Computed values

[optB88-vdW] rhombohedral NaBiS2(11-20) surface [R-3m, No. 166], 8.1 Å film: valence band maximum below the vacuum level = 4.8 eV
[DFT (PBEsol)] trigonal SnGe2S3(11-20) surface [P3m1, No. 156], 5.8 Å film: valence band maximum below the vacuum level = 4.5 eV
[PBE+D3(BJ)] 3R-MoSSe [R3m], sheet, 4 layers (remark: doubtful): valence band maximum below the vacuum level = 5.7 eV
[DFT (PBEsol)] rhombohedral PbSnSSe(11-20) surface [R3m, No. 160], 6.3 Å film: valence band maximum below the vacuum level = 4.3 eV